Calculated properties

rev-vdW-DF2//r2SCAN+rVV10 predicts that the reaction F* + BuSH → SBu* + HF (BuSH = butanethiol) on TiN(111) surface with 1 ML of F at the lattice positions of the next N layer (0.93 nm² surface unit cell) (remark: r2SCAN+rVV10 missed its lab check on barriers) has a transition-state energy relative to the adsorbed state of 1.61 eV and a transition-state energy referenced to the reactants at infinite separation of 1.23 eV.
r2SCAN ΔSCF predicts that a Ga atom (with a share of the trapped electrons; neighbours O at 1.88, 1.89 and 1.91 Å; nearest metal In at 2.79 Å; 3.29 Å from the defect) at interstitial H (charge -1; as a hydroxyl; nearest metals Ga at 2.6 Å, Zn at 2.6 Å, Zn at 2.8 Å, In at 2.9 Å and In at 3.1 Å) in amorphous InGaZnO4 (remark: not checked against measurements; a learned potential made the glass; metals trap two of the electrons, and in HSE06 such forms are almost never as stable as charge +1; without the cell's charged background, about 0.2 eV higher per unit of positive charge) has a Ga 2p chemical shift in binding energy, referenced to the average of all Ga sites in the defect-free film of -0.50 eV.
HSE06 on r2SCAN+rVV10 geometries predicts that Hf0.5Zr0.5O2 (polar orthorhombic Pca2₁) doped with Y on 6.25% of the cation sublattice and charge-balanced by vacancies on 1.56% of O sites ((111) film, εxx = εyy = +1%, single SQS cell (Hf15Zr15Y2O63)) (remark: not checked against measurements) has a calculated Eg (counting any defect levels) of 4.92 eV.
RPBE + defect scattering theory gives a Co substitutional in Ir in Fm-3m, no. 225 (remark: spin-orbit coupling would change it; the functionals differ widely) a dρ_0/dc (c → 0) of 1.65 μΩ cm per at.%.